Simulation summary

Compound & Symmetry & Method & Remark & Result \\
\hline
Rh2FeSn & I4/mmm & r2SCAN0 & - & spin magnetic moment μ_S on the rhodium atom 0.46 μ_B; spin magnetic moment μ_S on the iron atom 3.72 μ_B \\
orthorhombic Rh2Si & No. 62 & revPBE+D3 & - & spin magnetic moment μ_S on the rhodium atom 0.00 μ_B \\
CsCl-type YRh & - & revPBE & - & spin magnetic moment μ_S on the rhodium atom 0.00 μ_B \\
Heusler Rh2MnGe & - & HSE06 & - & spin magnetic moment μ_S on the rhodium atom 0.50 μ_B; spin magnetic moment μ_S on the manganese atom 4.10 μ_B \\
CsCl-type HoRh & - & LAK & 4f moments left out & spin magnetic moment μ_S on the rhodium atom 0.00 μ_B \\
pyrite-type rhodium diselenide & No. 205 & r2SCAN+D3 & - & spin magnetic moment μ_S on the rhodium atom 0.00 μ_B \\
Heusler Rh2MnSn & Fm-3m & LAK & - & spin magnetic moment μ_S on the rhodium atom 0.61 μ_B; spin magnetic moment μ_S on the manganese atom 4.08 μ_B \\